First-principles data

GaIn₇Sn₄ (space group C2/m) by DFT-r2SCAN -> free-carrier plasma frequency 6.10 eV, rms band velocity at the Fermi level 9.02 ×10⁵ m/s, ρλ 12.8 ×10⁻¹⁶ Ω m², lowest plasma frequency ω_p 5.43 eV, largest principal plasma frequency 6.76 eV, resistivity–mean free path product along the best axis 10.9 ×10⁻¹⁶ Ω m²
FeRh2Cu (space group P4/mmm) by DFT-r2SCAN -> free-carrier plasma frequency 3.95 eV, rms band velocity at the Fermi level 3.19 ×10⁵ m/s, ρλ 11.4 ×10⁻¹⁶ Ω m², lowest plasma frequency ω_p 1.64 eV, largest principal plasma frequency 4.69 eV, resistivity–mean free path product along the best axis 8.11 ×10⁻¹⁶ Ω m²